Computed values

| Crystal | System | Functional | Remark | Stiffness coefficient C44 [GPa] | Stiffness coefficient C55 [GPa] | Stiffness coefficient C66 [GPa] |
|---|---|---|---|---|---|---|
| Y-doped polar orthorhombic HfO2 (Pca2₁) with Y on 12.5% of cation sites and charge-compensating vacancies on 3.12% of O sites | stress-free, one quasi-random Hf28Y4O62 cell, single domain, axis 1 the long one and 3 along the polarization as counted from fluorite | LDA | not checked against measurements | 76 | 65 | 105 |
| polar orthorhombic (Pca21) Hf0.5Zr0.5O2 with Y on 6.25% of the cation sites and compensating vacancies on 1.56% of the O sites | stress-free, one quasi-random Hf15Zr15Y2O63 cell, single domain, axis 1 the long one and 3 along the polarization as counted from fluorite | HSE06 | not checked against measurements | 88 | 76 | 114 |
| charge-compensated Al/Ti co-doped polar orthorhombic Hf0.5Zr0.5O2 (Pca2_1) with Al on 12.5% and Ti on 6.25% of cation sites and vacancies on 3.12% of O sites | stress-free, one quasi-random Hf13Zr13Al4Ti2O62 cell, single domain, axis 1 the long one and 3 along the polarization as counted from fluorite | LDA | not checked against measurements; a more distorted form of the stress-free polar phase is lower | 69 | 55 | 67 |
| ZrO2 (polar orthorhombic, No. 29) doped with Sc and Nb on 3.12% and 3.12% of the cation sites respectively | stress-free, one quasi-random Zr30ScNbO64 cell, single domain, axis 1 the long one and 3 along the polarization as counted from fluorite | LDA | not checked against measurements | 86 | 93 | 130 |
| Lu-doped polar orthorhombic ZrO2 (Pca2₁) with Lu on 6.25% of cation sites and charge-compensating vacancies on 1.56% of O sites | (001) film at 0% biaxial strain, one quasi-random Zr30Lu2O63 cell, single domain, axis 1 the long one and 3 along the polarization as counted from fluorite | r²SCAN | not checked against measurements | 80 | 74 | 108 |
| Y-doped polar orthorhombic ZrO2 (Pca2₁) with Y on 12.5% of cation sites and charge-compensating vacancies on 3.12% of O sites | stress-free, one quasi-random Zr28Y4O62 cell, single domain, axis 1 the long one and 3 along the polarization as counted from fluorite | PBEsol | not checked against measurements; a more distorted form of the stress-free polar phase is lower | 67 | 65 | 95 |
| La-doped polar orthorhombic Hf0.5Zr0.5O2 (Pca2₁) with La on 6.25% of cation sites and charge-compensating vacancies on 1.56% of O sites | (111) film at -3% biaxial strain, one quasi-random Hf15Zr15La2O63 cell, single domain, axis 1 the long one and 3 along the polarization as counted from fluorite | PBEsol | not checked against measurements | 74 | 68 | 102 |
| polar orthorhombic (Pca21) Hf0.5Zr0.5O2 with Ba on 6.25% of the cation sites and compensating vacancies on 3.12% of the O sites | (111) film at +2% biaxial strain, one quasi-random Hf15Zr15Ba2O62 cell, single domain, axis 1 the long one and 3 along the polarization as counted from fluorite | PBEsol | not checked against measurements; the polar phase is strongly distorted | 70 | 41 | 55 |
| Ca-doped polar orthorhombic HfO2 (Pca2₁) with Ca on 6.25% of cation sites and charge-compensating vacancies on 3.12% of O sites | (001) film at +2% biaxial strain, one quasi-random Hf30Ca2O62 cell, single domain, axis 1 the long one and 3 along the polarization as counted from fluorite | r²SCAN | not checked against measurements | 80 | 51 | 89 |
| polar Pca2₁ ZrO2 with anion-site N at 3.12% and charge-compensating O vacancies at 1.56% of the O sites | (001) film at 0% biaxial strain, Zr32O61N2 cell, single domain, axis 1 the long one and 3 along the polarization as counted from fluorite | PBEsol | not checked against measurements | 77 | 80 | 111 |
| Zn-doped polar orthorhombic ZrO2 (Pca2₁) with Zn on 3.12% of cation sites and charge-compensating vacancies on 1.56% of O sites | (001) film at -2% biaxial strain, one quasi-random Zr31ZnO63 cell, single domain, axis 1 the long one and 3 along the polarization as counted from fluorite | r²SCAN | not checked against measurements | 82 | 85 | 128 |
| ZrO2 (polar orthorhombic, No. 29) doped with Ga and Ta on 12.5% and 12.5% of the cation sites respectively | stress-free, one quasi-random Zr24Ga4Ta4O64 cell, single domain, axis 1 the long one and 3 along the polarization as counted from fluorite | r2SCAN+rVV10 | not checked against measurements; linear only in small strains | 66 | 54 | 92 |
| Ti-substituted Pca2₁ Hf0.5Zr0.5O2, 6.25% of cation sites | (111) film at 0% biaxial strain, one quasi-random Hf15Zr15Ti2O64 cell, single domain, axis 1 the long one and 3 along the polarization as counted from fluorite | PBEsol | not checked against measurements | 83 | 81 | 123 |
| Co-doped polar orthorhombic Hf0.5Zr0.5O2 (Pca2₁) with Co on 3.12% of cation sites and charge-compensating vacancies on 1.56% of O sites | stress-free, one quasi-random Zr16Hf15CoO63 cell, single domain, axis 1 the long one and 3 along the polarization as counted from fluorite | r2SCAN+rVV10 | not checked against measurements | 86 | 85 | 122 |
| Ce-substituted Pca2₁ HfO2, 12.5% of cation sites | stress-free, one quasi-random Hf28Ce4O64 cell, single domain, axis 1 the long one and 3 along the polarization as counted from fluorite | HSE06 | not checked against measurements | 92 | 79 | 119 |
| polar orthorhombic (Pca21) ZrO2 | (011) film at +3% biaxial strain, single domain, axis 1 the long one and 3 along the polarization as counted from fluorite | r²SCAN | not checked against measurements | 78 | 39 | 90 |